Calculated properties

| compound | space group | case | functional | remark | result | measured |
|---|---|---|---|---|---|---|
| Mo2Co5Ir | Amm2 | - | SevenNet-l3i5 (machine-learned potential) | without LO-TO splitting | highest-frequency Γ mode without LO–TO splitting 285 cm-1 | - |
| Ca₂O₃Zn | P-3m1, trigonal | - | HSE | - | ΔHf -2.45 eV/atom | - |
| zinc telluride (ZnTe) | P6₄22, hexagonal | -1.2% biaxial strain parallel to (11-20) | HSE | - | a-axis length 4.284 Å; lattice parameter c 9.608 Å; volumetric mass density 6.230 g cm⁻³; nearest-neighbor distance averaged over all atoms 2.678 Å; distance from tellurium to the closest atom in its first coordination shell 2.677 Å; distance from Te to its farthest first-shell neighbor 2.694 Å | unstrained ZnTe (cubic, F-43m): density = 5.636 g/cm³ (single crystal, 298 K) |
| B11 CuTi | - | +2.25% shear deformation between [001] and [100] | MACE-MPA-0 (machine-learned potential) | - | E(ε) − E(0) 1.931 meV per atom; shear stress 1.908 GPa | - |